First-principles data

Within r²SCAN, the (010) face of Ta₁₇SbN₃₀ in Amm2, #38 is found to have a surface energy of 1.39 J/m2.
Hf₅RhGa₂ in I4/mcm, #140 was studied in r²SCAN, where its shear modulus equals 51 GPa and its Young's modulus equals 135 GPa.